zircon-type hafnium silicate, substitutional P impurity at the Si site, net spin 0 μB at charge +1 and 1 μB at charge 0 | HSE06 (remark: one charge is never the lowest (negative U); the carrier changes its orbital on the way; such barriers missed their lab check, and real ones can be far lower) | classical capture barrier from the configuration-coordinate curves (hole capture at charge 0) 1.86 eV
aluminum nitride, complex formed by a substitutional Ti impurity at the Al site and H at an interstitial site, charge 0, Cs symmetry | HSE06 at r2SCAN's lattice | bond length H-Ti (at the defect) 1.713 Å
yttrium monosilicide in Cmcm, No. 63, V_Y–V_Si complex | GGA-PBEsol (remark: the same calculation in r2SCAN missed its lab check on diffusion in compounds; a lower path may exist) | migration barrier (along a) 1.86 eV | activation energy of diffusion, formation plus migration (along a, stoichiometric crystal at 300 °C) 5.65 eV | migration barrier (along b) 1.86 eV | activation energy of diffusion, formation plus migration (along b, stoichiometric crystal at 300 °C) 5.65 eV | migration barrier (along c) 1.39 eV | activation energy of diffusion, formation plus migration (along c, stoichiometric crystal at 300 °C) 5.18 eV
baddeleyite (zirconia), C at an interstitial site, charge +2, C1 symmetry, local vibrational mode: the highest of 3 | RPBE at r2SCAN's lattice (remark: its lab check passed, but had no case like this) | harmonic wavenumber 1249 cm-1